1. amorphous In-Zn oxide (In:Zn = 1:2), O atom (neighbours Zn at 1.95 Å (which has 4 O), Zn at 1.97 Å (4 O), In at 2.17 Å (5 O), In at 2.48 Å (6 O)), defect-free, quenched sample 6, 1 eV broadening, energy scale calibrated to ZnO's measured peak: LAK with a full core hole on r2SCAN geometries (remark: such values missed their lab check; a learned potential made the glass) O K-edge absorption onset at a cross section of 0.25 Mb 531.34 eV, O K-edge XAS intensity-weighted average energy (IWAE, 528–548 eV) 538.19 eV, O K-edge XAS peak position (1st of 2 peaks) 533.8 eV, energy position of oxygen K-edge XANES peak 2 of 2 537.9 eV
2. clean (0001) surface of ruthenium, gain peak (mostly the C-H stretch of CH bonded to two C and Ru; the higher in wavenumber of 2 such) in the infrared difference spectrum (after less before, reacting groups only, field normal to the surface, 20 cm-1 line width) of the step RuCp2 → Ru(C5H5)* + C5H5*, simulation cell of 1.0 nm²: r2SCAN+rVV10 (remark: not checked against measurements; the product may have lower forms) per-cell gain in infrared absorption intensity, given as that of one equally tall line 2.0 km/mol
3. F-Si(100)(2×1) with one Si-F bond on each dimer atom, one impact of a neutral 5 eV Cl atom, normal incidence, aimed 0.1 Å from the highest Si atom, on a line passing 0.59 Å from an F 1.5 Å above the top and 0.10 Å from an Si at the top, slab at 0 K, at the moment of greatest force on the projectile: r2SCAN molecular dynamics (remark: one trajectory, not a mean) force acting on the projectile 7.6 eV/Å, distance r from the incident particle to the nearest F atom 1.79 Å, signed depth of the projectile from the uppermost host atom (positive downward) -3.01 Å, projectile kinetic energy 2.37 eV
4. (110) face of bare molybdenum, ordered monolayer of the carboxylic acid C8H8O2 (R-COOH → RCOO* + ½ H2, R = benzyl), coverage 4.09 molecules nm⁻², 2 per surface cell: rev-vdW-DF2 (remark: this kind of calculation missed its lab check; a carboxylate has bent over, and binds through its carbon too) molecular layer thickness, taken as the vertical distance from the uncoated surface's top atom to the layer's top atom, H not counted 7.0 Å
5. zirconium boride (ZrB2) (space group P6/mmm), AlB2-type phase, stretched in the [10-10] direction under uniaxial stress conditions: r2SCAN transverse strain along [-12-10] at 12.5% tensile strain -1.1 %
6. wurtzite AlN (space group P63mc), Pt on Al's site, charge +1, 2 unpaired electrons: r2SCAN on-site force constant of Pt along the softest direction 12.3 eV/Å², intermediate principal on-site spring constant k_mid of platinum 12.3 eV/Å², on-site spring constant k_max of platinum in the direction of greatest stiffness 16.3 eV/Å²
7. Ge(100)-(2×1) passivated with one I per dimer atom (two per dimer), etch step (*Ge)2(*GeI)GeI + HF(g) → (*Ge)2(*GeI)GeF + HI(g) (HF replacing I), cell area 1.28 nm²: HSE06-D3(BJ)//r2SCAN+rVV10 with a ωB97M-V cluster correction (remark: r2SCAN+rVV10 missed its lab check on barriers) forward activation barrier starting from the adsorbed reactant 1.48 eV, energy of the TS referenced to the separated reactants 1.30 eV, reverse reaction barrier with the products still adsorbed 1.01 eV
8. wet-etch step in which OH⁻ cleaves the Si-O bond of SiH(GeH3)2-OH, a cluster representing SiGe, in aqueous solution, 1 M etchant, 3 more waters treated explicitly, associative channel: ωB97M-V/SMD//B3LYP-D4 (remark: this method missed its lab check) Gibbs free energy of association of the separated reactants into the reactant complex at 25 °C -17.1 kJ/mol, Gibbs free energy of the first transition state (Si-O bond formation) relative to the separated reactants at 25 °C 34.5 kJ/mol, Gibbs free energy change for forming the intermediate adduct from the separated reactants at 25 °C -6.2 kJ/mol, ΔG‡ of the second TS (Si–O scission with H transfer, 25 °C) measured from the separated reactants 37.5 kJ/mol, G(product complex) − G(separated reactants) at 25 °C -16.1 kJ/mol
9. zincblende GaSb, O on the Sb site, charge state -1, off-center O, free-carrier scattering neglected: r2SCAN + T-matrix and Boltzmann transport (remark: this method missed its lab check on dopants that give free carriers; the defect's scattering is probably a little low) concentration of defects at which the phonon thermal conductivity at 300 K falls by 10% 2.8e+18 per cm³, concentration of defects at which the phonon thermal conductivity at 300 K falls by 50% 3.9e+19 per cm³
10. aqueous cleavage of the Sc-O bond of Sc(OH)2(H2O)-OSi(OH)3 (a cluster model of a silicate of Sc) by water, hydrolytic cleavage in neat water with 3 additional explicit waters: r2SCAN-D4/SMD//B3LYP-D4 (remark: this method missed its lab check; includes the metal's uptake of water; the metal may hold too few waters; forms with a further bridge, which can be much lower, were left out) Gibbs free energy of association of the separated reactants into the reactant complex at 25 °C -54.8 kJ/mol, Gibbs free energy of activation for Sc–O bond cleavage at 25 °C relative to the separated reactants -7.5 kJ/mol, G(product complex) − G(separated reactants) at 25 °C -37.4 kJ/mol
11. gaseous SbCl3(py), name: trichloro(pyridine)antimony: G0W0@ωB97X-D3(BJ)//ωB97X-D3(BJ) (remark: not checked against measurements) binding energy of the occupied level numbered 14 from the HOMO, degenerate sets counted once 15.7 eV, binding energy of the occupied level numbered 15 from the HOMO, degenerate sets counted once 16.9 eV, binding energy of the occupied level numbered 16 from the HOMO, degenerate sets counted once 16.9 eV, binding energy of the occupied level numbered 17 from the HOMO, degenerate sets counted once 17.7 eV, binding energy of the occupied level numbered 18 from the HOMO, degenerate sets counted once 18.5 eV, binding energy of the occupied level numbered 19 from the HOMO, degenerate sets counted once 21.3 eV
12. aqueous oxidation of the Si-H bond of SiH-H on an edge of a ten-atom cage cut from silicon and capped with H, as on a (100) face (a cluster model of silicon) by H2SO5, 3 extra explicit H2O, preassociated etchant at 1 mol/L, concerted oxidation: PBE0-D3(BJ)/SMD//B3LYP-D4 (remark: this method missed its lab check; B3LYP-D4 and ωB97M-V disagree, so the saddle may be misplaced) Gibbs free energy barrier at 25 °C (largest rise from the reactants or any preceding minimum) 105.9 kJ/mol, log10 of the Eyring rate constant per bond (s⁻¹) at 25 °C and 1 M preassociated etchant -5.8
13. Pt-Al compound Pt2Al3 (space group P-3m1), unsupported (10-10) film with a thickness of 1.9 nm, made, 16 atomic planes, both outermost planes Al, [1-210] transport at 300 K, from projections onto atom-centered spheres: r2SCAN fraction of the ballistic conductance carried by layer 7 from the top (Al) 1.4 %, fraction of the ballistic conductance carried by layer 8 from the top (Al/Pt) 9.8 %
14. amorphous multicomponent oxide with In, Ga and Zn cations in a mole ratio of 2:3:1, O atom (bonded to 1 In, 1 Ga and 1 Zn; to 2 In, 1 Ga and 1 Zn without the defect; 3.28 Å from the defect) at an O vacancy (charge 0; the missing O was bonded to 2 In and 2 Ga; nearest metals Ga at 1.7 Å, In at 1.9 Å, Ga at 2.6 Å, In at 2.7 Å and Ga at 3.6 Å): LAK on r2SCAN geometries (remark: such values missed their lab check; a learned potential made the glass) ¹⁷O C_Q 3.34 MHz
15. one additional N atom incorporated in an amorphous TiN matrix, averaged over structural models, excluding tunneling: PBEsol + harmonic transition-state theory on rescaled r2SCAN geometries and vibrations (remark: not checked against measurements; a most stable site has a host atom moved to another place, and a lower one may have been missed; exchange with the host's own atoms wasn't searched, and may be easier; for H in metallic glasses such barriers are mostly above the measured ones; a learned potential made the glass; may be off by several orders of magnitude) common logarithm of the diffusion coefficient D (m² s⁻¹) at 25 °C -61.6, common logarithm of the diffusion coefficient D (m² s⁻¹) at 100 °C -50.5, common logarithm of the diffusion coefficient D (m² s⁻¹) at 400 °C -30.8
16. HfO2/SiO2 on Si0.75Ge0.25(001) strained to Si, added C atom (bonded to 1 H at 1.14 Å and 3 Si at 1.93 to 1.95 Å; 2.7 Å into the Si0.75Ge0.25 from the Si0.75Ge0.25/SiO2 interface at the channel's upper face) at C on Si's site with added H (charge -1; 3.0 Å into the Si0.75Ge0.25 from the Si0.75Ge0.25/SiO2 interface at the channel's upper face) in a stack: HSE06 ΔSCF (remark: atoms' shifts narrowly missed their lab check; one small model of the interface; the alloy is an ordered stand-in) carbon 1s core-electron binding energy (ref. Si0.75Ge0.25 VBM, single-line experimental calibration) 282.91 eV
17. Ga_Si near the Si3N4/GaN polar-face interfaces, interface 1, GaN (0001) (Ga face)/amorphous Si3N4, d = 4.0 Å into the Si3N4, site bonded to 4 N atoms: HISS (remark: one site in one model; shallow levels aren't counted; its rebonding leaves an atom further out short of a bond) charge state with minimum formation energy at the GaN VBM 1 e, equilibrium charge state with E_F at the conduction band edge of GaN -1 e
18. amorphous Ga-Zn-O with Ga:Zn = 1:1, O atom (bonded to 1 Ga and 2 Zn; 2.35 Å from the defect) at an O vacancy holding one H (charge -1; as H on metal; the missing O was bonded to 2 Ga and 2 Zn; nearest metals Ga at 1.7 Å, Zn at 2.1 Å, Ga at 2.3 Å, Zn at 2.4 Å and Zn at 2.8 Å): r2SCAN (remark: such values missed their lab check; a learned potential made the glass; it may ionize in a larger cell; metals trap two of the electrons) ¹⁷O C_Q 4.62 MHz, quadrupole asymmetry parameter η 0.62
19. ordered Ga0.25Al0.75P (space group P-43m), Fe on the Al site, alloy with an ordered atomic arrangement: r2SCAN with HSE06 band edges (remark: this method missed its lab check on levels) ZPL energy for hole capture by the -1 charge state 1.36 eV, Franck–Condon shift for hole capture at charge -1 0.10 eV, emission FWHM at 300 K for hole capture in charge state -1 0.17 eV
20. gas-phase dissociative electron attachment e⁻ + triaz → (CH3)2CHNNN + iPr⁻, parent molecule: the neutral radical of the 1,3-diisopropyltriazenido ligand: CCSD(T)//ωB97X-D3(BJ) (remark: not checked against measurements) thermochemical onset at 0 K 0.84 eV
21. gas-phase reaction BCl3(C4H8O) → BCl2(C4H8O) + Cl, thf: tetrahydrofuran: CCSD(T)//ωB97X-D3(BJ) (remark: not checked against measurements) BDE(0 K) 5.00 eV
22. amorphous In-Zn-O with In:Zn = 2:1, O atom (bonded to 2 In and 1 Zn at 1.87 to 2.13 Å), defect-free quenched configuration #3: r2SCAN (remark: such values missed their lab check; a learned potential made the glass) ¹⁷O C_Q 4.58 MHz, quadrupole asymmetry parameter η 0.37
23. monolayer of SnS-type PbGeSe2 with Ge and Se in the top sublayer and Pb and Se in the bottom sublayer, containing an uncharged 180° domain wall, wall initially centred on an upper-metal row, two walls per 6-cell supercell: r2SCAN+rVV10 (remark: not checked against measurements; the wall may be at a saddle, and functionals differ widely) domain wall energy (negative if stripe domains are favored) 70.46 meV/Å, max. polar off-centering between DWs divided by the monodomain value 1.14
24. MeOH adsorbed on zinc-blende ZnS(110), with one H2S for each top Zn, a third of them split into SH and H, coverage 0.82 per nm², intact: r2SCAN+rVV10 (remark: not checked against measurements; the surface is metastable, as it has a lower form) electronic adsorption energy ΔE_ads, exothermic negative -0.61 eV